With DFT (r2SCAN), we obtain for Dy3Co2Ge4 in C2/m a frequency increase Δω of the highest Raman mode on a linear contraction of 1% of 13.2 cm-1.

With r²SCAN+rVV10, we obtain for AgCdInSe3 in Cm a frequency increase Δω of the highest Raman mode on a linear contraction of 1% of 8.83 cm-1.

With r²SCAN+rVV10, we obtain for ZnIn3AsSe4 in P1 a frequency increase Δω of the highest Raman mode on a linear contraction of 1% of 6.74 cm-1.

Calculations on Tb3Co2Ge3 in Cmcm with DFT (r2SCAN) yield a frequency increase Δω of the highest Raman mode on a linear contraction of 1% of 10.2 cm-1.

Calculations on Ca3Ir4Ge4 in I-43m with DFT (r2SCAN) yield a frequency increase Δω of the highest Raman mode on a linear contraction of 1% of 22.1 cm-1.

Calculations on CdInSbTe in R3m with r²SCAN+rVV10 yield a frequency increase Δω of the highest Raman mode on a linear contraction of 1% of 7.54 cm-1.

Calculations on NbGe2 in P6222 with DFT (r2SCAN) yield a frequency increase Δω of the highest Raman mode on a linear contraction of 1% of 12.9 cm-1.

With r²SCAN+rVV10, we obtain for AlGe2Bi in Cc a frequency increase Δω of the highest Raman mode on a linear contraction of 1% of 15.4 cm-1.

Calculations on Zr5Ge2Sb2 in Cmcm with r²SCAN+rVV10 yield a frequency increase Δω of the highest Raman mode on a linear contraction of 1% of 12.9 cm-1.

Calculations on AgAl5S8 in P-4 with DFT (r2SCAN) yield a frequency increase Δω of the highest Raman mode on a linear contraction of 1% of 7.85 cm-1.

With DFT (r2SCAN), we obtain for HfCo2Si2 in I4/mmm a frequency increase Δω of the highest Raman mode on a linear contraction of 1% of 28.1 cm-1.

Calculations on LaPt2Ge2 in P2_1/c with DFT (r2SCAN) yield a frequency increase Δω of the highest Raman mode on a linear contraction of 1% of 13.29 cm-1.

Calculations on CeOs2Si2 in I4/mmm with DFT (r2SCAN) yield a frequency increase Δω of the highest Raman mode on a linear contraction of 1% of 9.70 cm-1.

With DFT (r2SCAN), we obtain for Ti2Si in I4/mcm a frequency increase Δω of the highest Raman mode on a linear contraction of 1% of 15.8 cm-1.

Calculations on Sc2Rh3Ge5 in Cmc2_1 with DFT (r2SCAN) yield a frequency increase Δω of the highest Raman mode on a linear contraction of 1% of 13.5 cm-1.

Calculations on Ga2SiTe in I-42d with r²SCAN+rVV10 yield a frequency increase Δω of the highest Raman mode on a linear contraction of 1% of 13.3 cm-1.

Calculations on stannite-type Cu2ZnSiTe4 with r²SCAN+rVV10 yield a frequency increase Δω of the highest Raman mode on a linear contraction of 1% of 12.1 cm-1.

Calculations on CaPtGe in Pnma with DFT (r2SCAN) yield a frequency increase Δω of the highest Raman mode on a linear contraction of 1% of 13.1 cm-1.

With DFT (r2SCAN), we obtain for BaCo2Si2 in I4/mmm a frequency increase Δω of the highest Raman mode on a linear contraction of 1% of 11.0 cm-1.

Calculations on molybdenum digermanide (MoGe2) in P6_222 with DFT (r2SCAN) yield a frequency increase Δω of the highest Raman mode on a linear contraction of 1% of 11.2 cm-1.

Calculations on strontium digermanide (SrGe2) in I4_1/amd with DFT (r2SCAN) yield a frequency increase Δω of the highest Raman mode on a linear contraction of 1% of 15.5 cm-1.

With DFT (r2SCAN), we obtain for TbNiGe in Pnma a frequency increase Δω of the highest Raman mode on a linear contraction of 1% of 11.9 cm-1.

With DFT (r2SCAN), we obtain for BeCdSi2P4 in I-4 a frequency increase Δω of the highest Raman mode on a linear contraction of 1% of 22.0 cm-1.

Calculations on Ru5Si3 in Pbam with DFT (r2SCAN) yield a frequency increase Δω of the highest Raman mode on a linear contraction of 1% of 15.4 cm-1.

With DFT (r2SCAN), we obtain for LaCoGe2 in Cmcm a frequency increase Δω of the highest Raman mode on a linear contraction of 1% of 13.6 cm-1.